{"compound": "Al3Ni", "space_group": "#221", "method": "LAK", "density of states within about 0.2 eV of the Fermi level [states/eV per atom]": 0.477, "mean Fermi velocity [10⁵ m/s]": 6.890}
{"compound": "Li5InP", "space_group": "#123", "system": "cell parameters taken from Pd5InP", "method": "r2SCAN meta-GGA", "density of states within about 0.2 eV of the Fermi level [states/eV per atom]": 0.466}
{"compound": "Ti5C2N3", "space_group": "#166", "system": "biaxially strained by -3% in the (0001) plane", "method": "MS2", "density of states within about 0.2 eV of the Fermi level [states/eV per atom]": 0.300, "energy relative to the unstrained cell [meV/atom]": 36.99, "mean in-plane stress, positive in tension [GPa]": -20.21}
{"compound": "TiTaC2", "space_group": "#166", "system": "biaxially strained by +1% in the (0001) plane, cell otherwise fixed", "method": "DFT (PBE)", "density of states within about 0.2 eV of the Fermi level [states/eV per atom]": 0.300, "mean Fermi velocity [10⁵ m/s]": 6.661}
{"compound": "LaPt2GeSn", "space_group": "#25", "method": "DFT (PBEsol)", "density of states within about 0.2 eV of the Fermi level [states/eV per atom]": 0.585}
{"compound": "TiSe2", "space_group": "#164", "system": "cell parameters taken from SnSe2", "method": "LDA (VWN)", "remark": "doubtful", "density of states within about 0.2 eV of the Fermi level [states/eV per atom]": 0.339}
{"compound": "Ru3PtPdNi", "space_group": "#25", "system": "cell parameters taken from Fe3PtPdNi", "method": "DFT (PBE)", "density of states within about 0.2 eV of the Fermi level [states/eV per atom]": 1.379}
{"compound": "RuGa", "space_group": "#221", "system": "cell parameters taken from RuSi", "method": "r2SCAN meta-GGA", "density of states within about 0.2 eV of the Fermi level [states/eV per atom]": 0.760, "mean Fermi velocity [10⁵ m/s]": 5.428, "shear modulus (Hill average) [GPa]": 144.4, "Young's modulus (Hill average) [GPa]": 379.4, "elastic constant C11 [GPa]": 480.3, "elastic constant C12 [GPa]": 269.9}
{"compound": "Ru6Ge2Si", "space_group": "#174", "method": "WC", "density of states within about 0.2 eV of the Fermi level [states/eV per atom]": 0.798}
{"compound": "Au4In3Sn", "space_group": "#25", "system": "biaxially strained by -3% in the (010) plane", "method": "revTPSS", "remark": "doubtful: the k-mesh, or the interpolation on it, may be too coarse", "density of states within about 0.2 eV of the Fermi level [states/eV per atom]": 0.320}
{"compound": "LuNi5", "space_group": "#191", "method": "LDA (VWN)", "density of states within about 0.2 eV of the Fermi level [states/eV per atom]": 1.152, "spin polarisation near the Fermi level [%]": -19.75, "largest spin moment on one atom [μB]": 0.319}
{"compound": "ZnGa2", "space_group": "I4/mcm", "method": "DFT-LDA", "density of states within about 0.2 eV of the Fermi level [states/eV per atom]": 0.338}
{"compound": "rock-salt SnAs", "method": "PBE+D3(BJ)", "density of states within about 0.2 eV of the Fermi level [states/eV per atom]": 0.313, "mean Fermi velocity [10⁵ m/s]": 15.00}
{"compound": "CsN2", "space_group": "#139", "method": "DFT (PBE)", "density of states within about 0.2 eV of the Fermi level [states/eV per atom]": 0.781, "mean Fermi velocity [10⁵ m/s]": 3.168}
{"compound": "Ge-II", "method": "revPBE+D3(BJ)", "density of states within about 0.2 eV of the Fermi level [states/eV per atom]": 0.383, "mean Fermi velocity [10⁵ m/s]": 13.64}
{"compound": "HfZrCrN3", "space_group": "#44", "method": "DFT (PBEsol)", "remark": "doubtful", "density of states within about 0.2 eV of the Fermi level [states/eV per atom]": 0.423}